First-principles data

Q: What does r2SCAN+rVV10 give for orthorhombic Ra2Ba3Br10 [Immm, no. 71]?
A: The calculated density is 4.77 g/cc, the energy above the lowest-energy combination of other phases is 27 meV/atom and the E_coh is 4.17 eV/atom.

Task: estimate the GGA-PBE result for KMnCl4 [R-3].
Answer: largest atomic magnetic moment 3.45 Bohr magnetons, net magnetization 0.27 T and E(lowest non-FM order) − E(FM) 18 meV per magnetic atom

Q: What does GGA-PBE give for hexagonal Cs2NaBi3 [P6_3/mmc, no. 194]?
A: The enthalpy of formation is -0.35 eV/atom.

Task: estimate the r²SCAN result for triclinic RuP3 [P-1, no. 2].
Answer: calculated density 5.26 g/cc, energy above the lowest-energy combination of other phases -16 meV/atom and E_coh 4.72 eV/atom

Q: What does GGA-PBE give for tetragonal La2Pd2O5 [P4_2/m, no. 84]?
A: The calculated density is 7.35 g/cc, the energy above the lowest-energy combination of other phases is -47 meV/atom and the E_coh is 5.67 eV/atom.
As measured, it has a density of 7.555 g/cm³ (powder, X-ray).

Task: estimate the r2SCAN+rVV10 result for monoclinic KNaCu2O4 [P2_1/m, no. 11].
Answer: enthalpy of formation -1.15 eV/atom

Task: estimate the r2SCAN+rVV10 result for LaThTe2Cl3 [Cmcm].
Answer: enthalpy of formation -2.23 eV/atom

Q: What does r²SCAN give for Cu4TiTe4 [R3m]?
A: The theoretical band gap is 0.00 eV.

Task: estimate the r²SCAN result for NaBaRhH6 [F-43m].
Answer: theoretical band gap 3.37 eV

Task: estimate the r²SCAN result for elpasolite Cs2NaScF6 [Fm-3m, no. 225].
Answer: cell volume per atom 17.2 Å3/atom

Q: What does GGA-PBE give for hcp Re [P63/mmc]?
A: The enthalpy of formation is 0.00 eV/atom.

Q: What does r²SCAN give for cubic Mn2ZnAl [Fm-3m, no. 225]?
A: The magnetic moment is 1.74 μ_B/atom.